Compound; Space group; System; Theory; WF [eV]
Na2AgSn(10-10) surface; P6_3/mmc, #194; film thickness 4.2 Å; WC; 2.4